Simulation summary

monoclinic Tm$_{2}$Rh$_{3}$Ge$_{5}$ [C2/c] / r2SCAN / bulk modulus B$_{0}$: 140 GPa